DFT results

compound & symmetry & theory & formation energy [eV per atom] \\
\hline
TaSbO$_4$F$_2$ & I$\bar{4}$2m & PBEsol & -2.2 \\